With r²SCAN+rVV10, we obtain for the reaction Mo(cht)(CO)3 → Mo(cht)(CO)3* (between the inhibitors; Mo(cht)(CO)3 = tricarbonyl(cycloheptatriene)molybdenum) at a full inhibitor layer of bis(dimethylamino)dimethylsilane (bound by SiMe2(NMe2)2 → SiC6H17N2* + ½ H2; 2.0 per nm²) on Mo (110), bare (supercell area of 1.54 nm²) (remark: not checked against measurements; the inhibitors move aside, over an unknown barrier) an energy change of reaction from isolated reactants to adsorbed products of -3.00 eV.
Calculations on a pair of neutral Au and Hg atoms in vacuum (lowest-energy state found, classical scattering from the repulsive branch, as a function of c.m. collision energy) with scalar-relativistic MP2 (remark: not checked against measurements) yield a diffusion cross section at 100 eV of 6.13 Å².